DFT results

A neutral Al vacancy (next to 1 N) in Al5NP4 (I-4) (30-atom cell, from the pure elements) was studied in PBEsol, where its formation energy equals 4.77 eV.
A neutral vacant C site (Va_{C}) (next to 1 Nb, 1 Ta and 4 Ti) in Ti₂TaNbC₄ (I4/mmm) (32-site supercell, all Δμ = 0 relative to the elemental phases) was studied in HSE06 (remark: doubtful: it includes the strain energy of another functional's geometry), where its formation energy equals 0.76 eV.